DFT results

With r2SCAN+SOC, we obtain for cadmium on the magnesium site (14-fold site) in tetragonal Ca2Mg3Y [P4/mmm, #123] (substituted fraction x = 1/12) a ΔE_sub of -0.60 eV.
With r2SCAN, we obtain for the (010) facet of monoclinic La5YAs6 [C2/m, #12] (6.4 Å slab) a WF of 3.31 eV.
Calculations on the (110) facet of tetragonal ordered Ta0.25Nb0.75Ru [P4/mmm, #123] (8.6 Å slab) with HSE12s yield a WF of 4.69 eV.
Calculations on orthorhombic CrMo3C2 [Fmm2, #42] with r2SCAN yield an electronic DOS in a window of about ±0.4 eV centered on the Fermi energy of 0.669 states/eV per atom and an enthalpy of mixing ΔH_mix from the I4/mcm end members Cr2C and Mo2C of 49.43 meV/atom.
Calculations on a (110) film of Mg4AgIn5 (about 9 Å thick, with Sn for the outermost In) with PBEsol yield a nearest-neighbor distance averaged over all atoms of 3.032 Å and a thickness d from the bottommost to the topmost atom of 6.960 Å.
With r2SCAN+D3(BJ), we obtain for As substituting for Se in MgAg2SnSe4 [I-42m] (5% As) a calculated largest energy gap near the Fermi level of 0.409 eV and a calculated energy gap between occupied and unoccupied states of 0.409 eV.
With r2SCAN, we obtain for silver on the nickel site (site 2 of 2) in tetragonal Co3Ni4 [I4/mmm, #139] (Ag doping level: 25%) an electronic DOS in a window of about ±0.4 eV centered on the Fermi energy of 0.914 states/eV per atom, a spin polarization P close to the Fermi level of -70.27 %, a total magnetization of the cell of 7.612 μB and a largest atomic spin magnetic moment of 2.006 μB.
With r2SCAN, we obtain for silicon on the copper site (site 1 of 2) in enargite-type Cu3SbS4 (substituted fraction x = 1/12) a ΔE_sub of -0.07 eV.
With LDA, we obtain for lead on the aluminum site in L21 ZrCo2Al (substituted fraction x = 1/8) (remark: doubtful: it includes the strain energy of another functional's geometry) a ΔE_sub of 1.96 eV.
Calculations on a neutral zinc vacancy (site 1 of 4) in trigonal Ca3LaZn8 [P3, #143] (36-atom supercell, elemental reference states) with LDA (remark: doubtful: it includes the strain energy of another functional's geometry) yield a formation energy of 1.58 eV.
Calculations on a neutral Cd vacancy (site 1 of 5) in Cd5ZnS3Se3 [P3m1] (36-atom cell) with PBEsol (remark: doubtful) yield a total magnetization of the cell of 0.419 μB and a largest atomic spin magnetic moment of 0.050 μB.
With SCAN, we obtain for monoclinic ordered Ge0.75Si0.25 [C2/m, #12] a calculated largest energy gap near the Fermi level of 0.603 eV and a calculated energy gap between occupied and unoccupied states of 0.603 eV.
With r2SCAN+SOC, we obtain for tungsten on the tantalum site (site 2 of 4) in monoclinic Ta2NbCN2 [Cm, #8] (substituted fraction x = 1/12) an electronic DOS in a window of about ±0.4 eV centered on the Fermi energy of 0.374 states/eV per atom.
Calculations on BaIrGe3 [I4mm] with optB88-vdW yield an electronic DOS in a window of about ±0.4 eV centered on the Fermi energy of 0.417 states/eV per atom.
With HSE06, we obtain for NiAu2Ga2 [P3m1] a calculated band gap Eg of 0.00 eV.
Calculations on tetragonal ordered Mg0.8Zn0.2Y [P4/mmm, #123] with r2SCAN yield a ΔEf of -0.18 eV atom⁻¹.